Computed values

ωB97M-V/C-PCM//B3LYP-D4 run on the aqueous oxidation of the Si-Sb bond of Si(OH)3-SbH2 (a cluster model of antimony-doped silicon) by H2O2, 3 further explicit waters, etchant at 1 mol/L, multistep oxidation (remark: this method missed its lab check; the change with temperature is unreliable) finished: log10 of the per-bond transition state theory rate in s⁻¹ at 80 °C in 1 M etchant = -3.4
r2SCAN-D4/SMD//B3LYP-D4 run on OH⁻-mediated In–O bond scission in the In2O3 model cluster InCl2(H2O)-OIn(OH)2(H2O) in water, 3 extra explicit H2O, [etchant] = 1 M, hydrolysis pathway (remark: this method missed its lab check; the change with temperature is unreliable; the metal has fewer neighbors than in many solids, so may react far more easily than its film; the metal may hold too few waters; ωB97M-V's barriers on metals are below measured ones; forms with a further bridge, which can be much lower, were left out) finished: log10 of the per-bond transition state theory rate in s⁻¹ at 80 °C in 1 M etchant = 8.8
ωB97M-V/C-PCM//B3LYP-D4 run on the aqueous cleavage of the Si-O bond of Si(OH)F2-OH by two HF, 3 further explicit waters, etchant at 1 mol/L, its parts already together, associative path (remark: this method missed its lab check; the change with temperature is unreliable) finished: log10 of the per-bond transition state theory rate in s⁻¹ at 80 °C with 1 M preformed etchant complex = 3.6
PBE0-D3(BJ)/SMD//B3LYP-D4 run on HF-induced Si–Si bond scission in the silicon model cluster Si(OH)3–SiH2F in the aqueous phase, microsolvated by 3 extra waters, 1 mol/L etchant, associative route (remark: this method missed its lab check; the change with temperature is unreliable) finished: log10 of the per-bond transition state theory rate in s⁻¹ at 80 °C in 1 M etchant = -0.5
PBE0-D3(BJ)/SMD//B3LYP-D4 run on OH⁻-mediated Si–O bond scission in the SiO2 model cluster Si(OSiH3)(OH)2-OSiH3 in water, microsolvated by 6 extra waters, 1 mol/L etchant, associative route (remark: this method missed its lab check; the change with temperature is unreliable) finished: log10 of the per-bond transition state theory rate in s⁻¹ at 80 °C in 1 M etchant = 2.0
PBE0-D3(BJ)/SMD//B3LYP-D4 run on Si-H bond of SiH(SiH3)2-H, a cluster model of Si, cleaved in water by OH⁻ with N(CH3)4⁺, 3 additional explicit water molecules, 1 M preassociated etchant, associative pathway (remark: this method missed its lab check; the change with temperature is unreliable; rough, as its top isn't a saddle) finished: log10 of the per-bond transition state theory rate in s⁻¹ at 80 °C with 1 M preformed etchant complex = 1.1
PBE0-D3(BJ)/SMD//B3LYP-D4 run on the aqueous cleavage of the Si-O bond of Si(OH)3-OSi(OH)3 (a cluster model of SiO2) by HF, 6 further explicit waters, etchant at 1 mol/L, associative path (remark: this method missed its lab check; the change with temperature is unreliable) finished: log10 of the per-bond transition state theory rate in s⁻¹ at 80 °C in 1 M etchant = 4.5
LC-ωPBE-D3(BJ)/SMD//B3LYP-D4 run on aqueous Al-N scission with H3PO4 as the etching species (Al(OH)2(H2O)-NHAl(OH)2(H2O) cluster for AlN), pathway with the entering group first bound to the metal, at 1 M etchant with 3 more explicit waters (remark: this method missed its lab check; the metal has fewer neighbors than in many solids, so may react far more easily than its film; the metal may hold too few waters; ωB97M-V's barriers on metals are below measured ones; forms with a further bridge, which can be much lower, were left out) finished: log10 of the per-bond transition state theory rate in s⁻¹ at 25 °C in 1 M etchant = 2.2
PBE0-D3(BJ)/SMD//B3LYP-D4 run on hydrolytic cleavage of the titanium–oxygen bond of the TiO2 model compound TiF3-OTi(OH)3 by H3O⁺ in aqueous acid, 3 extra explicit H2O, [etchant] = 1 M, hydrolysis pathway (remark: this method missed its lab check; the change with temperature is unreliable; the metal has fewer neighbors than in many solids, so may react far more easily than its film; the metal may hold too few waters; ωB97M-V's barriers on metals are below measured ones; forms with a further bridge, which can be much lower, were left out) finished: log10 of the per-bond transition state theory rate in s⁻¹ at 80 °C in 1 M etchant = 5.2, log10 of the per-bond transition state theory rate in s⁻¹ at 160 °C in 1 M etchant = 6.3
ωB97M-V/C-PCM//B3LYP-D4 run on the aqueous oxidation of the Si-Si bond of Si(NH2)3-SiH3 (a cluster model of silicon-rich nitride) by peracetic acid, 3 further explicit waters, etchant at 1 mol/L, multistep oxidation (remark: this method missed its lab check; the change with temperature is unreliable) finished: log10 of the per-bond transition state theory rate in s⁻¹ at 80 °C in 1 M etchant = 4.4
LC-ωPBE-D3(BJ)/SMD//B3LYP-D4 run on Si–N bond cleavage in the silicon nitride cluster model Si(NHSiH3)(OH)2-NHSiH3 by two HF molecules in aqueous solution, 3 additional explicit water molecules, 1 M preassociated etchant, associative pathway (remark: this method missed its lab check; the change with temperature is unreliable; ωB97M-V's Si-N barriers are far below those from measured etch rates) finished: log10 of the per-bond transition state theory rate in s⁻¹ at 80 °C with 1 M preformed etchant complex = 4.4
LC-ωPBE-D3(BJ)/SMD//B3LYP-D4 run on hydrolytic cleavage of the tungsten–oxygen bond of the WO3 model compound WO2(OH)-OWO2OH by H3O⁺ in aqueous acid, 3 extra explicit H2O, [etchant] = 1 M, hydrolysis pathway (remark: this method missed its lab check; the metal has fewer neighbors than in many solids, so may react far more easily than its film; the metal may hold too few waters; ωB97M-V's barriers on metals are below measured ones; forms with a further bridge, which can be much lower, were left out) finished: log10 of the per-bond transition state theory rate in s⁻¹ at 25 °C in 1 M etchant = 4.7
PBE0-D3(BJ)/SMD//B3LYP-D4 run on AcOH-assisted H₂O cleavage of the Si-N bond of Si(NHSiH3)2F-NHSiH3 in water (Si₃N₄ cluster model), microsolvated by 3 extra waters, 1 mol/L etchant, associative route (remark: this method missed its lab check; the change with temperature is unreliable; ωB97M-V's Si-N barriers are far below those from measured etch rates) finished: log10 of the per-bond transition state theory rate in s⁻¹ at 80 °C in 1 M etchant = 4.5
ωB97M-V/C-PCM//B3LYP-D4 run on oxidative attack of Br2 on the Al–As bond of the Al(OH)2(H2O)–AsH2 cluster model of AlAs in water, explicit solvation by 3 extra waters, 1 molar etchant, oxidation in more than one elementary step (remark: this method missed its lab check; the change with temperature is unreliable; rough, as its top isn't a saddle; the metal has fewer neighbors than in many solids, so may react far more easily than its film; the metal may hold too few waters; ωB97M-V's barriers on metals are below measured ones) finished: log10 of the per-bond transition state theory rate in s⁻¹ at 80 °C in 1 M etchant = 10.7
ωB97M-V/C-PCM//B3LYP-D4 run on reaction Sn(OH)3-OSn(OH)3 + CH3COOH (aq, Sn-O cleavage, SnO2 cluster model), pathway with the entering group first bound to the metal, at 1 M etchant with 3 more explicit waters (remark: this method missed its lab check; the change with temperature is unreliable; the metal has fewer neighbors than in many solids, so may react far more easily than its film; the metal may hold too few waters; ωB97M-V's barriers on metals are below measured ones; forms with a further bridge, which can be much lower, were left out) finished: log10 of the per-bond transition state theory rate in s⁻¹ at 80 °C in 1 M etchant = 4.4
ωB97M-V/C-PCM//B3LYP-D4 run on the aqueous cleavage of the Ge-F bond of Ge(OH)3-F by HF2⁻, 3 further explicit waters, etchant at 1 mol/L, associative path (remark: this method missed its lab check; the change with temperature is unreliable) finished: log10 of the per-bond transition state theory rate in s⁻¹ at 80 °C in 1 M etchant = 9.3
r2SCAN-D4/SMD//B3LYP-D4 run on Si-O bond breaking by H3PO4 (aqueous, SiO_xN_y cluster model Si(OH)3-OSi(NH2)3), microsolvated by 3 extra waters, 1 mol/L etchant, associative route (remark: this method missed its lab check; the change with temperature is unreliable) finished: log10 of the per-bond transition state theory rate in s⁻¹ at 80 °C in 1 M etchant = 3.3, log10 of the per-bond transition state theory rate in s⁻¹ at 160 °C in 1 M etchant = 4.9
PBE0-D3(BJ)/SMD//B3LYP-D4 run on aqueous oxidation of the Si-Ge bond of SiH2-Ge on an edge of a ten-atom cage cut from silicon and capped with H, as on a (100) face, with Si elsewhere (a cluster model of SiGe) by peracetic acid, 3 extra explicit waters, c(etchant) = 1 mol/L, oxidation in one step (remark: this method missed its lab check; the change with temperature is unreliable; a structure keeps a stray imaginary mode; ωB97M-V's barriers for Ge and SiGe are far above those from measured etch rates) finished: log10 of the per-bond transition state theory rate in s⁻¹ at 80 °C in 1 M etchant = -3.7
LC-ωPBE-D3(BJ)/SMD//B3LYP-D4 run on H2O2-driven scission of the Hf–O bond of Hf(OH)3–OTi(OH)3, a cluster model of doped or mixed HfO2, in aqueous solution without O–O scission, pathway with the entering group first bound to the metal, at 1 M etchant with 3 more explicit waters (remark: this method missed its lab check; the change with temperature is unreliable; the metal has fewer neighbors than in many solids, so may react far more easily than its film; the metal may hold too few waters; ωB97M-V's barriers on metals are below measured ones; forms with a further bridge, which can be much lower, were left out) finished: log10 of the per-bond transition state theory rate in s⁻¹ at 80 °C in 1 M etchant = 4.0
LC-ωPBE-D3(BJ)/SMD//B3LYP-D4 run on H3PO4-assisted reaction of H2O with Si(SiH3)2F-H (Si cluster model) that breaks the Si–H bond in aqueous solution, microsolvated by 3 extra waters, 1 mol/L etchant, associative route (remark: this method missed its lab check; the change with temperature is unreliable) finished: log10 of the per-bond transition state theory rate in s⁻¹ at 80 °C in 1 M etchant = -1.6, log10 of the per-bond transition state theory rate in s⁻¹ at 160 °C in 1 M etchant = -0.7
PBE0-D3(BJ)/SMD//B3LYP-D4 run on hydrolytic cleavage of the tin–oxygen bond of the SnO2 model compound Sn(OH)3-OSn(OH)3 by H3O⁺ in aqueous acid, 2 extra explicit H2O, [etchant] = 1 M, hydrolysis pathway (remark: this method missed its lab check; the change with temperature is unreliable; rough, as its top isn't a saddle; the metal has fewer neighbors than in many solids, so may react far more easily than its film; the metal may hold too few waters; ωB97M-V's barriers on metals are below measured ones; forms with a further bridge, which can be much lower, were left out) finished: log10 of the per-bond transition state theory rate in s⁻¹ at 80 °C in 1 M etchant = 7.0, log10 of the per-bond transition state theory rate in s⁻¹ at 160 °C in 1 M etchant = 8.1
r2SCAN-D4/SMD//B3LYP-D4 run on the aqueous cleavage of the Si-N bond of Si(NHSiH3)2(OH)-NHSiH3 (a cluster model of silicon nitride) by acetic acid, 3 further explicit waters, etchant at 1 mol/L, associative path (remark: this method missed its lab check; the change with temperature is unreliable; ωB97M-V's Si-N barriers are far below those from measured etch rates) finished: log10 of the per-bond transition state theory rate in s⁻¹ at 80 °C in 1 M etchant = 3.8
ωB97M-V/C-PCM//B3LYP-D4 run on Ge-Ge bond cleavage in Ge(GeH3)(OH)2-GeH3 (a cluster model of germanium) by OH⁻ in aqueous solution, microsolvated by 4 extra waters, 1 mol/L etchant, associative route (remark: this method missed its lab check; the change with temperature is unreliable; ωB97M-V's barriers for Ge and SiGe are far above those from measured etch rates) finished: log10 of the per-bond transition state theory rate in s⁻¹ at 80 °C in 1 M etchant = 3.3
r2SCAN-D4/SMD//B3LYP-D4 run on H3O⁺-mediated hydrolysis of the Si–O bond of SiH3-OH in water, microsolvated by 3 extra waters, 1 mol/L etchant, associative route (remark: this method missed its lab check; the change with temperature is unreliable; probably too high, as the hydronium must stay beside the bond) finished: log10 of the per-bond transition state theory rate in s⁻¹ at 80 °C in 1 M etchant = 4.6, log10 of the per-bond transition state theory rate in s⁻¹ at 160 °C in 1 M etchant = 4.8
ωB97M-V/C-PCM//B3LYP-D4 run on B-O bond cleavage in B(OH)2-OSi(OH)3 (a borosilicate glass cluster model) by F⁻ in aqueous solution, microsolvated by 4 extra waters, 1 mol/L etchant, associative route (remark: this method missed its lab check; the change with temperature is unreliable) finished: log10 of the per-bond transition state theory rate in s⁻¹ at 80 °C in 1 M etchant = 3.7
PBE0-D3(BJ)/SMD//B3LYP-D4 run on OH⁻-mediated Si–Ge bond scission in the SiGe model cluster SiF3-Ge(SiH3)3 in water, microsolvated by 3 extra waters, 1 mol/L etchant, associative route (remark: this method missed its lab check; the change with temperature is unreliable; rough, as its top isn't a saddle; ωB97M-V's barriers for Ge and SiGe are far above those from measured etch rates) finished: log10 of the per-bond transition state theory rate in s⁻¹ at 80 °C in 1 M etchant = 5.7
PBE0-D3(BJ)/SMD//B3LYP-D4 run on aqueous-phase Si-N cleavage by HF + HCl in Si(OH)3-NHSi(OH)3 (SiN cluster model), 3 additional explicit water molecules, 1 M preassociated etchant, associative pathway (remark: this method missed its lab check; the change with temperature is unreliable; ωB97M-V's Si-N barriers are far below those from measured etch rates) finished: log10 of the per-bond transition state theory rate in s⁻¹ at 80 °C with 1 M preformed etchant complex = 8.7
PBE0-D3(BJ)/SMD//B3LYP-D4 run on the aqueous cleavage of the Si-N bond of Si(OH)F2-NHSiH3 (a cluster model of silicon nitride) by F⁻ with NH4⁺, 3 further explicit waters, etchant at 1 mol/L, its parts already together, associative path (remark: this method missed its lab check; the change with temperature is unreliable; ωB97M-V's Si-N barriers are far below those from measured etch rates) finished: log10 of the per-bond transition state theory rate in s⁻¹ at 80 °C with 1 M preformed etchant complex = 7.0
PBE0-D3(BJ)/SMD//B3LYP-D4 run on the aqueous cleavage of the Ge-O bond of Ge(OH)3-OSiH3 (a cluster model of SiGe's oxide) by F⁻, 6 further explicit waters, etchant at 1 mol/L, associative path (remark: this method missed its lab check; the change with temperature is unreliable) finished: log10 of the per-bond transition state theory rate in s⁻¹ at 80 °C in 1 M etchant = 4.0
ωB97M-V/C-PCM//B3LYP-D4 run on aqueous In-P scission with HBr as the etching species (In(OH)2(H2O)-PH2 cluster for InP), route starting with metal binding of the new group, in 1 M pre-associated etchant with 3 extra explicit solvent waters (remark: this method missed its lab check; the change with temperature is unreliable; the metal has fewer neighbors than in many solids, so may react far more easily than its film; the metal may hold too few waters; ωB97M-V's barriers on metals are below measured ones) finished: log10 of the per-bond transition state theory rate in s⁻¹ at 80 °C with 1 M preformed etchant complex = -2.6
ωB97M-V/C-PCM//B3LYP-D4 run on oxidation of the Si–Ge bond in SiGe (modeled by the cluster SiH2(OH)-GeH3) by H2O2 combined with NH3 in aqueous solution, stepwise oxidation by 1 molar preassociated etchant with 3 added explicit waters (remark: this method missed its lab check; the change with temperature is unreliable; ωB97M-V's barriers for Ge and SiGe are far above those from measured etch rates) finished: log10 of the per-bond transition state theory rate in s⁻¹ at 80 °C with 1 M preformed etchant complex = 4.7
PBE0-D3(BJ)/SMD//B3LYP-D4 run on the aqueous cleavage of the Si-O bond of SiF3-OTi(OH)3 (a cluster model of a silicate of Ti) by OH⁻, 3 further explicit waters, etchant at 1 mol/L, associative path (remark: this method missed its lab check; the change with temperature is unreliable; the metal has fewer neighbors than in many solids, so may react far more easily than its film; the metal may hold too few waters; forms with a further bridge, which can be much lower, were left out) finished: log10 of the per-bond transition state theory rate in s⁻¹ at 80 °C in 1 M etchant = 2.1